Calculated properties

amorphous SiO₂ with 4.1 OH groups/nm², C atom (in a molecule with no bond to the surface; bonded to 4 C) of intact adsorbed tBuCOOH, coverage 0.69 × 10¹⁴ cm⁻²
functional: HSE06 ΔSCF on r2SCAN+rVV10 geometries
remark: its lab check passed, but had no case like this; one small patch, and a learned potential made the glass; the surface is metastable, as it has a lower form
C 1s XPS binding energy referred to the vacuum level of the surface before adsorption and calibrated to a single measured peak: 291.04 eV